Computed values

DFT-r2SCAN predicts that Ca3Ga2GeSi [Imm2] has a K0 of 54 GPa. r2SCAN+U shifted to the HSE06 gap gives Cr4O(PO4)2 [P2_1/c] a RI (long-wavelength limit) of 1.82, a high-frequency relative permittivity of 3.30, a refractive index at a wavelength of 589 nm of 1.85, a Δn (long-wavelength limit) of 0.029, an optical birefringence at 589 nm of 0.034 and an Abbe number of 30. DFT-r2SCAN predicts that RbV5Se8 [C2/m] has a Rb 4p electron count per atom (filled states) of 6.0, a centroid of the occupied Rb 4p PDOS (EF = 0) of -11.77 eV, a V 3d electron count per atom (filled states) of 3.7, a centroid of the occupied V 3d PDOS (EF = 0) of -2.07 eV, a Se 4p electron count per atom (filled states) of 4.7 and a centroid of the occupied Se 4p PDOS (EF = 0) of -3.37 eV. DFT-r2SCAN gives Cu2GaSe2S [Cc] a Cu 3d partial density of states at the Fermi level per eV per Cu atom of 0.59, a Ga 4s partial density of states at the Fermi level per eV per Ga atom of 0.010, a Ga 4p partial density of states at the Fermi level per eV per Ga atom of 0.043, a Se 4p partial density of states at the Fermi level per eV per Se atom of 0.50 and a S 3p partial density of states at the Fermi level per eV per S atom of 0.53. r2SCAN+rVV10 predicts that TaV3Te8 [P-6m2] has a g(EF) of 0.30 per eV per atom. r2SCAN+U gives Pb2Mn2O5 [Pnma] a Pb 6s electron count per atom (filled states) of 1.8, a normalized first moment of the occupied Pb 6s projected density of states about the VBM of -6.47 eV, a Pb 6p electron count per atom (filled states) of 1.0, a normalized first moment of the occupied Pb 6p projected density of states about the VBM of -3.56 eV, a Mn 3d electron count per atom (filled states) of 4.9 and a normalized first moment of the occupied Mn 3d projected density of states about the VBM of -3.77 eV. r2SCAN+rVV10 shifted to the HSE06 gap predicts that RbTlCdO2 [C2/m] has a calculated E_onset − Eg of 0.25 eV, an E_onset (direct absorption, α = 10/μm) of 3.38 eV, a linear absorption coefficient (direct transitions, 589 nm) of 0.00 per μm and an ideal solar cell efficiency for a 0.5 μm thick absorber with direct absorption only of 13.3 %. DFT-r2SCAN gives Hf2Ni6Pt [C2/m] a 450 nm reflectance of 56 %, a 550 nm reflectance of 56 %, a 633 nm reflectance of 58 % and a 650 nm reflectance of 59 %. DFT-r2SCAN predicts that LaIrGeSi [Cmcm] has a color coordinate L* of 73, a CIELAB a* of 1, a CIELAB b* of 4 and a CIELAB chroma of 4. r2SCAN+rVV10 predicts that CsKCd2As2 [P4mm] has an energy separation between the two highest valence bands of 0.00 eV. DFT-r2SCAN predicts that Zr8Cu3Zn [P4/mmm] has a product of resistivity and electron mean free path along the least favourable axis of 29.6 ×10⁻¹⁶ Ω m². DFT-r2SCAN predicts that YAg2Al2 [P4/nmm] has a real dielectric function ε1(633 nm) of -5.3 and an ε2 at 633 nm of 8.1. DFT-r2SCAN gives SrIrSn2Ge [I4mm] an interband ε2 at 3 eV of 13 and an interband ε2 at 5 eV of 8.3. DFT-r2SCAN predicts that CsRbZnSn [P2_1/m] has a Cs 5p electron count per atom (filled states) of 6.0, a normalized first moment of the occupied Cs 5p projected density of states about the VBM of -10.27 eV, a Rb 4p electron count per atom (filled states) of 6.0, a normalized first moment of the occupied Rb 4p projected density of states about the VBM of -12.63 eV, a Zn 3d electron count per atom (filled states) of 10 and a normalized first moment of the occupied Zn 3d projected density of states about the VBM of -7.13 eV. DFT-r2SCAN gives VAu8 [I4/mmm] a calculated electronic band gap Eg with SOC included of 0.00 eV. DFT-r2SCAN gives ScAg2Zn [F-43m] a g(EF) of 0.65 per eV per atom.